First-principles data

Task: estimate the r2SCAN result for Na3Ba9Rh2 [P-3m1].
Answer: formation enthalpy -0.16 eV atom⁻¹

Task: estimate the HSE06+D3 result for Bi1 In7 S48 Sb24 [Cm, No. 8].
Answer: calculated band gap 1.86 eV

Q: What does derived from HSE06, and from the study of self-trapping (r²SCAN, with the carrier's self-interaction removed), with any spin-orbit correction give for zircon-type dysprosium orthoarsenate (remark: 4f levels left out)?
A: The calculated conduction band minimum relative to the small hole polaron level, with any spin-orbit correction to E_g is 4.30 eV.

Task: estimate the r2SCAN result for the (1 1 0) facet of Cu1 Ga1 Hg2 Se4 [I-42m, No. 121].
Answer: surface energy per unit area 0.29 J m⁻²

Q: What does r2SCAN give for the (1 1 1) facet of C1 Ga2 Nb4 [Fd-3m, No. 227]?
A: The surface energy per unit area is 2.17 J m⁻².

Task: estimate the full matrix elements in PBEsol, on HSE06's bands result for Ag1 Al1 O4 Zn2 [I-42m, No. 121] (carriers: electrons).
Answer: electron mobility μ_e (full matrix elements) 160 cm²/Vs

Q: What does r2SCAN give for LaSbS [Pnma]?
A: The Wulff shape elongation is 1.14, the flatness of the crystal's equilibrium form is 1.01, the proportion of the equilibrium particle surface occupied by the dominant facet type is 28 %, the ⟨γ⟩_Wulff is 0.613 J m⁻², the energy of formation of a 5 nm nanocrystal is -1.694 eV atom⁻¹ and the equilibrium crystal shape (ECS) sphericity Ψ is 0.93.

Measurements on SrB4O7 (Pmn21) find a formation enthalpy of -3332.6 kJ/mol (orthorhombic, 298 K).
Q: What does HSE06 give for strontium tetraborate (SrB4O7) [Pmn21, No. 31]?
A: The formation enthalpy is -2.73 eV atom⁻¹.

Q: What does HSE06 give for triclinic CaSi2O5?
A: The calculated band gap is 6.94 eV.

Task: estimate the rev-vdW-DF2 result for hexagonal Sb2Te.
Answer: volume per atom 32.0 Å^3/atom

Task: estimate the r2SCAN result for a neutral N vacancy defect in N1 Sc3 Zn1 [Pm-3m, No. 221] (N-rich regime).
Answer: ΔE_f 4.99 eV

Q: What does the study of doping limits (r²SCAN, against HSE06's band edges) give for Cd1 In4 Sb4 Se1 [R3m, No. 160]?
A: The n-type doping limit below the CBM is -0.49 eV and the p-type doping limit relative to the valence band maximum is -0.23 eV.